Simulation summary

Co2Pt2NiAl (#12)
functional: vdW-DF-cx
electronic DOS in a window of about ±0.2 eV centered on the Fermi energy: 1.153 states/eV per atom
spin polarisation in the vicinity of the Fermi level: -62.05 %
maximum local spin moment: 1.595 μ_B

SrMgPd, (100)-oriented slab, about 8 Å thick
functional: HISS
electronic DOS in a window of about ±0.2 eV centered on the Fermi energy: 0.367 states/eV per atom

Zn2SnSe4 (P-42m)
functional: r2SCAN meta-GGA
V/N: 25.6 Å^3/atom

Ta2W4CN5 (#156)
functional: SevenNet-0 (machine-learned potential)
c44: 55.20 GPa
Hill-averaged Poisson ratio: 0.371

Nb2Mn3Rh (#194)
functional: HSE12s
electronic DOS in a window of about ±0.4 eV centered on the Fermi energy: 0.698 states/eV per atom

Ti4FeRh (P4/mmm), (110) surface, 4.2 Å film
functional: DFT (PBEsol)
remark: doubtful
electronic DOS in a window of about ±0.2 eV centered on the Fermi energy: 1.446 states/eV per atom

Rb2NiBr4Cl2 (#139)
functional: MACE-MPA-0 (machine-learned potential)
formation energy per atom: -1.16 eV/atom

ZrTi3Si4O16 (#5)
functional: LAK
remark: doubtful: it includes the strain energy of another functional's geometry
formation energy per atom: -3.12 eV/atom